Computed values

compound; space group; system; theory; E_vac − E_CBM [eV]
AuLiI4; P2_1/c; free-standing 2D crystal, 1 layer thick; PBE+D3(BJ); 5.20
Hf3Se5S; P31m; free-standing 2D crystal, 2L; DFT (LDA); 5.31